Computed values

Q: What does harmonic transition-state theory on optB88-vdW//rev-vdW-DF2 give for the elementary step SiBr(CH3)3* + * → SiBr(CH3)2* + CH3* on Mo(110) (remark: the same calculation in rev-vdW-DF2 missed its lab check on barriers; the path may rise further; only an estimate, as no saddle converged; further bonds break past the saddle)?
A: The log10 of the forward rate constant in s⁻¹ (200 °C) is 5.3, the log10 of the forward rate constant in s⁻¹ (300 °C) is 6.6, the log10 of the forward rate constant in s⁻¹ (400 °C) is 7.6 and the log10 of the reaction probability per collision from the gas (300 °C) is -2.1.